Simulation summary

formula; space group; system; method; remark; result; experiment
Ag7In6(10-11) slab; R-3m, rhombohedral; film thickness 9.6 Å; DFT (PBEsol); -; density of states within about 0.2 eV of the Fermi level 0.345 states/eV per atom; -
Sc2CoSiGe; C2/m; (010) surface, 5.9 Å film; hybrid DFT (HSE06); -; density of states within about 0.2 eV of the Fermi level 0.424 states/eV per atom; -
ScRuIn(10-10) slab; P-62m, hexagonal; film thickness 10.9 Å; hybrid DFT (HSE06); -; density of states within about 0.2 eV of the Fermi level 0.527 states/eV per atom; -
Pd2AgCuIn(11-20) slab; R3m, rhombohedral; film thickness 7.2 Å; DFT (PBEsol); doubtful; density of states within about 0.2 eV of the Fermi level 0.510 states/eV per atom; -
MgSc2Au4In(11-20) slab; R-3m, rhombohedral; film thickness 4.7 Å; hybrid DFT (HSE06); -; density of states within about 0.2 eV of the Fermi level 0.531 states/eV per atom; -
Ti5WZn2(100) slab; I4/mmm, tetragonal; film thickness 11.3 Å; HISS; -; density of states within about 0.2 eV of the Fermi level 0.729 states/eV per atom; -
CoPt(001) slab; P4/nmm, tetragonal; film thickness 7.2 Å; DFT (LDA); -; "density of states within about 0.2 eV of the Fermi level 1.266 states/eV per atom; spin polarisation near the Fermi level -45.35 %; largest spin moment on one atom 1.757 μB"; -
SrCaAg2; -; (110) film, about 11 Å thick, with Y for the outermost Ca; hybrid DFT (HSE06); doubtful; density of states within about 0.2 eV of the Fermi level 0.641 states/eV per atom; -
NpAs2 (neptunium diarsenide); P4/nmm, tetragonal; -; DFT (r2SCAN); -; "density of states within about 0.2 eV of the Fermi level 0.589 states/eV per atom; spin polarisation near the Fermi level 52.66 %; largest spin moment on one atom 3.126 μB"; ordered moment 1.45 μB (single crystal, for Np, ferromagnetic phase below 18 K, moments along c, neutron diffraction)
PtAg5; P4/mmm; -; hybrid DFT (HSE06); -; density of states within about 0.2 eV of the Fermi level 0.258 states/eV per atom; -
SrAg4(100) slab; I4/mmm, tetragonal; film thickness 6.4 Å; DFT (LDA); doubtful; density of states within about 0.2 eV of the Fermi level 0.379 states/eV per atom; -
YbPdZn; -; slab model of the (001) surface, thickness ≈ 8 Å, Ce substituted for the outermost Yb; TM; doubtful; density of states within about 0.2 eV of the Fermi level 0.819 states/eV per atom; -
Y3AuZn2; P-3m1; (10-10) surface, 13.0 Å film; DFT (r2SCAN); -; density of states within about 0.2 eV of the Fermi level 0.838 states/eV per atom; -
YbPd2Si; -; slab model of the (010) surface, film thickness ~10 Å; DFT (PBEsol); doubtful: the average over energy may be far from the value at the Fermi level itself, and can even change the other way; density of states within about 0.2 eV of the Fermi level 2.773 states/eV per atom; -
Zr6IrCu5; Cmmm; (010) surface, 6.8 Å film; DFT (r2SCAN); -; density of states within about 0.2 eV of the Fermi level 1.200 states/eV per atom; -
TiHf2NbC4(11-20) slab; R3m, rhombohedral; film thickness 8.0 Å; DFT (PBEsol); -; density of states within about 0.2 eV of the Fermi level 0.332 states/eV per atom; -